Calculated properties

zinc-blende GaAs (space group F-43m), Si on Ga's site next to a vacancy of As, net spin 0 μB at charge +2 and 1 μB at charge +1, in a metastable form at charge +2 by r²SCAN (remark: one charge is never the lowest (negative U); the pair isn't bound at some charges; one vibration describes it poorly; such barriers missed their lab check, and real ones can be far lower) -> classical capture barrier from the configuration-coordinate curves (electron capture at charge +2) 0.28 eV, classical capture barrier from the configuration-coordinate curves (hole capture at charge +1) 0.06 eV
β-Si3N4 (space group P63/m), Mg on Si's site next to a vacancy of N, on the N site with 3 Si neighbours at a mean 1.74 Å, net spin 1 μB at charge -2 and 0 μB at charge -3 by r²SCAN (remark: the pair isn't bound at some charges; such barriers missed their lab check, and real ones can be far lower) -> classical capture barrier from the configuration-coordinate curves (electron capture at charge -2) 0.00 eV, Marcus capture barrier (electron capture at charge -2) 0.00 eV
alpha-quartz SiO2, Si monovacancy (VSi), net spin 1 μB at charge -1 and 0 μB at charge -2, in a metastable form at charge -1 by r²SCAN (remark: one charge is never the lowest (negative U); from an extrapolated curve; such barriers missed their lab check, and real ones can be far lower) -> classical capture barrier from the configuration-coordinate curves (hole capture at charge -2) 1.55 eV
monoclinic HfO2, substitutional P impurity at the Hf site (PHf), net spin 0 μB at charge +1 and 1 μB at charge 0, in a metastable form at charge 0 by HISS (remark: one charge is never the lowest (negative U); from an extrapolated curve; such barriers missed their lab check, and real ones can be far lower) -> classical capture barrier from the configuration-coordinate curves (electron capture at charge +1) 0.07 eV, Marcus capture barrier (electron capture at charge +1) 0.08 eV
wurtzite GaN (space group P63mc, No. 186), substitutional Ge impurity at the N site (GeN), net spin 1 μB at charge 0 and 0 μB at charge -1 by HISS (remark: from an extrapolated curve; such barriers missed their lab check, and real ones can be far lower) -> classical capture barrier from the configuration-coordinate curves (hole capture at charge -1) 1.27 eV
4H-SiC (space group P63mc, No. 186), C monovacancy neighboring a C monovacancy (VC–VC), on the quasi-cubic site of C and the quasi-cubic site of C, net spin 0 μB at charge 0 and 1 μB at charge -1 by r²SCAN (remark: from an extrapolated curve; such barriers missed their lab check, and real ones can be far lower) -> classical capture barrier from the configuration-coordinate curves (electron capture at charge 0) 0.06 eV
ZnGaInO4 (space group P2/m, No. 10), substitutional N impurity at the O site (NO), with its cations ordered, on the O site with 2 Ga + 2 Zn neighbours at a mean 2.03 Å, net spin 2 μB at charge +1 and 1 μB at charge 0, in a metastable form at charge +1 by DD-r2SCAN (remark: one charge is never the lowest (negative U); from an extrapolated curve; such barriers missed their lab check, and real ones can be far lower) -> classical capture barrier from the configuration-coordinate curves (hole capture at charge 0) 0.00 eV
c-Si, As on a lattice site neighboring C on a lattice site (AsSi–CSi), net spin 1 μB at charge 0 and 0 μB at charge -1 by HSE06 (remark: the pair isn't bound at some charges; from an extrapolated curve; such barriers missed their lab check, and real ones can be far lower) -> classical capture barrier from the configuration-coordinate curves (hole capture at charge -1) 1.68 eV
corundum (Al2O3), C interstitial (C_{i}), net spin 0 μB at charge 0 and 1 μB at charge -1 by DD-r2SCAN (remark: a lower electronic state was found; such barriers missed their lab check, and real ones can be far lower) -> classical capture barrier from the configuration-coordinate curves (electron capture at charge 0) 1.14 eV, Marcus capture barrier (electron capture at charge 0) 0.82 eV, Marcus capture barrier (hole capture at charge -1) 2.28 eV
zinc-blende SiGe (space group F-43m, No. 216), Ge monovacancy (VGe), an ordered alloy, net spin 1 μB at charge -1 and 2 μB at charge -2 by HSE06 (remark: the same atoms are lower as another defect; the spin is unsure; from an extrapolated curve; such barriers missed their lab check, and real ones can be far lower) -> classical capture barrier from the configuration-coordinate curves (hole capture at charge -2) 0.62 eV
monoclinic ZrO2 (space group P21/c), In on Zr's site, net spin 2 μB at charge +1 and 1 μB at charge 0 by HSE06 (remark: the same atoms are lower as another defect; the host also self-traps holes; from an extrapolated curve; such barriers missed their lab check, and real ones can be far lower) -> classical capture barrier from the configuration-coordinate curves (hole capture at charge 0) 0.10 eV, Marcus capture barrier (hole capture at charge 0) 0.10 eV
diamond-cubic Ge, Pt on a lattice site (PtGe), net spin 1 μB at charge -1 and 0 μB at charge -2 by HSE06 (remark: the spin is unsure; the carrier changes its orbital on the way; such barriers missed their lab check, and real ones can be far lower) -> classical capture barrier from the configuration-coordinate curves (electron capture at charge -1) 0.00 eV, Marcus capture barrier (electron capture at charge -1) 0.00 eV, Marcus capture barrier (hole capture at charge -2) 0.68 eV
diamond (C), Mo on a lattice site (MoC), net spin 0 μB at charge +2 and 1 μB at charge +1 by HISS (remark: the carrier changes its orbital on the way; such barriers missed their lab check, and real ones can be far lower) -> classical capture barrier from the configuration-coordinate curves (hole capture at charge +1) 0.29 eV, Marcus capture barrier (hole capture at charge +1) 0.12 eV
bixbyite In2O3 (space group Ia-3), Cu on In's site, on the In site with 6 O neighbours at a mean 2.18 Å, net spin 3 μB at charge +1 and 2 μB at charge 0 by HISS (remark: the spin is unsure; the carrier changes its orbital on the way; from an extrapolated curve; such barriers missed their lab check, and real ones can be far lower) -> classical capture barrier from the configuration-coordinate curves (electron capture at charge +1) 0.63 eV
β-Ga2O3 (space group C2/m, No. 12), substitutional Te impurity at the O site (TeO), on the O site with 3 Ga neighbours at a mean 1.91 Å, net spin 1 μB at charge +3 and 0 μB at charge +2 by HSE06 (remark: one charge is never the lowest (negative U); the host also self-traps holes; such barriers missed their lab check, and real ones can be far lower) -> classical capture barrier from the configuration-coordinate curves (hole capture at charge +2) 0.06 eV, Marcus capture barrier (hole capture at charge +2) 0.04 eV